Simulation summary

clean (111) surface of palladium, O atom (in OH; bonded to H, and to 3 Pd of the surface) of the adsorbed product of the step H2O → OH* + H* (H2O dissociates at a bond to H), adsorption density 0.95 nm⁻² by PBEsol ΔSCF on r2SCAN+rVV10 geometries (remark: not checked against measurements; the product may have lower forms) => work-function-corrected O 1s binding energy shift vs. O with 2 bonded H neighbours in H2O vapour (Φ of the adsorbate-free surface added) -3.81 eV
amorphous In-Zn oxide (In:Zn = 2:1), O atom (neighbours Zn at 2.03 Å (which has 4 O), In at 2.14 Å (5 O), In at 2.25 Å (6 O), In at 2.29 Å (6 O); 2.67 Å from the defect) at an O vacancy (charge 0; the missing O was bonded to 3 In and 1 Zn; nearest metals In at 1.7 Å, In at 2.2 Å, Zn at 2.3 Å, In at 2.7 Å and Zn at 3.4 Å) by r2SCAN ΔSCF (remark: not checked against measurements; a learned potential made the glass; it may ionize in a larger cell) => XPS chemical shift ΔE_b of the O 1s level relative to its mean in the defect-free film 0.10 eV
In-Ga-O in the amorphous phase (In:Ga at. ratio 1:2), O atom (neighbours Ga at 1.90 Å (which has 4 O), Ga at 2.02 Å (5 O), In at 2.04 Å (4 O); 3.97 Å from the defect) at an O vacancy (charge +2; the missing O was bonded to 3 Ga; nearest metals Ga at 2.1 Å, Ga at 2.4 Å, Ga at 2.5 Å, In at 3.2 Å and Ga at 3.3 Å) by LAK ΔSCF on r2SCAN geometries (remark: not checked against measurements; a learned potential made the glass; without the cell's charged background, about 0.2 eV higher per unit of positive charge) => XPS chemical shift ΔE_b of the O 1s level relative to its mean in the defect-free film 0.23 eV
hydroxylated α-Al2O3(0001) surface with 15.3 bridging OH groups per nm², O atom (in C4FeO4; bonded to C; 3.8 Å above the adsorbate-free surface's top heavy atom; one of 2 alike) of the adsorbed product of the step Fe(CO)5 → Fe(CO)4* + CO, adsorption density 0.73 nm⁻² by HSE06 ΔSCF on r2SCAN+rVV10 geometries (remark: not checked against measurements; the product may have lower forms; less sure, as electrons probably drifted into a level that the hole pulls down) => O 1s binding energy shift with respect to the mean O bonded to C in the free Fe(CO)5 molecule (5 atoms) -2.65 eV